DFT results

With Boltzmann equation in the hybrid HSE06, with Sr's mass set to 137, we obtain for SrLaBiTe (P4/mmm, no. 123) (temperature: 300, mass of: Sr, mass: 137.0) a mean lattice thermal conductivity at 300 K by the Boltzmann equation in HSE06, with one element's mass changed of 8.22 W/(m K), a lattice thermal conductivity in its best direction at 300 K by the Boltzmann equation in HSE06, with one element's mass changed of 8.22 W/(m K), a lattice thermal conductivity in its worst direction at 300 K by the Boltzmann equation in HSE06, with one element's mass changed of 8.22 W/(m K), a ratio of the best direction's lattice thermal conductivity to the worst's at 300 K by the Boltzmann equation in HSE06, with one element's mass changed of 1.00, a mean lattice thermal conductivity with one isotope of each element at 300 K by the Boltzmann equation in HSE06, with one element's mass changed of 8.31 W/(m K) and a mean width of the phonons, as a share of their frequency, at 300 K by the Boltzmann equation in HSE06, with one element's mass changed of 0.84 %.
With Boltzmann equation in the hybrid HSE06, with Ga's mass set to 102.9, we obtain for Cu2GaRhO4 (P-3m1) (temperature: 300, mass of: Ga, mass: 102.9) a mean lattice thermal conductivity at 300 K by the Boltzmann equation in HSE06, with one element's mass changed of 35.32 W/(m K), a lattice thermal conductivity in its best direction at 300 K by the Boltzmann equation in HSE06, with one element's mass changed of 40.36 W/(m K), a lattice thermal conductivity in its worst direction at 300 K by the Boltzmann equation in HSE06, with one element's mass changed of 32.80 W/(m K), a ratio of the best direction's lattice thermal conductivity to the worst's at 300 K by the Boltzmann equation in HSE06, with one element's mass changed of 1.23, a mean lattice thermal conductivity with one isotope of each element at 300 K by the Boltzmann equation in HSE06, with one element's mass changed of 36.11 W/(m K) and a mean width of the phonons, as a share of their frequency, at 300 K by the Boltzmann equation in HSE06, with one element's mass changed of 1.11 %.
Calculations on BeAl2S4 (Fd-3m) (temperature: 300, mass of: Al, mass: 52.0) with Boltzmann equation in the hybrid HSE06, with Al's mass set to 52 yield a mean lattice thermal conductivity at 300 K by the Boltzmann equation in HSE06, with one element's mass changed of 12.58 W/(m K), a lattice thermal conductivity in its best direction at 300 K by the Boltzmann equation in HSE06, with one element's mass changed of 12.58 W/(m K), a lattice thermal conductivity in its worst direction at 300 K by the Boltzmann equation in HSE06, with one element's mass changed of 12.58 W/(m K), a ratio of the best direction's lattice thermal conductivity to the worst's at 300 K by the Boltzmann equation in HSE06, with one element's mass changed of 1.00, a mean lattice thermal conductivity with one isotope of each element at 300 K by the Boltzmann equation in HSE06, with one element's mass changed of 12.66 W/(m K) and a mean width of the phonons, as a share of their frequency, at 300 K by the Boltzmann equation in HSE06, with one element's mass changed of 0.96 %.
With Boltzmann equation in the hybrid HSE06, with H's mass set to 19, we obtain for ScHO (P2₁/c, no. 14) (temperature: 300, mass of: H, mass: 19.0) a mean lattice thermal conductivity at 300 K by the Boltzmann equation in HSE06, with one element's mass changed of 8.90 W/(m K), a lattice thermal conductivity in its best direction at 300 K by the Boltzmann equation in HSE06, with one element's mass changed of 11.55 W/(m K), a lattice thermal conductivity in its worst direction at 300 K by the Boltzmann equation in HSE06, with one element's mass changed of 6.46 W/(m K), a ratio of the best direction's lattice thermal conductivity to the worst's at 300 K by the Boltzmann equation in HSE06, with one element's mass changed of 1.79, a mean lattice thermal conductivity with one isotope of each element at 300 K by the Boltzmann equation in HSE06, with one element's mass changed of 8.94 W/(m K) and a mean width of the phonons, as a share of their frequency, at 300 K by the Boltzmann equation in HSE06, with one element's mass changed of 1.51 %.